Within PBEsol at r2SCAN's lattice, N replacing C neighboring a C antisite on the Si site in 4H-silicon carbide (polytype 4H, total charge Q = -1, local symmetry Cs) is found to have an average C–C bond length over 3 bonds to the defect C of 1.579 Å and a ⟨d(N–Si)⟩ over 3 Si neighbors of the defect N of 1.775 Å.